Calculated properties

r2SCAN meta-GGA gives K3 O8 Ta1 (I-42m, tetragonal) a density of 3.93 g/cm³, an energy above competing phases of 123 meV/atom and a cohesive energy of 4.34 eV/atom.